First-principles data

[DFT (LDA)] Co2CrTi [P4/mmm], neutral V(Co), cell size N_atoms = 32: N(E) within ~0.4 eV of E_F = 0.927 states/eV per atom, spin polarization near E_F = 45.96 %, total magnetic moment per cell = 29.12 μ_B, maximum atom-resolved spin moment = 2.411 μ_B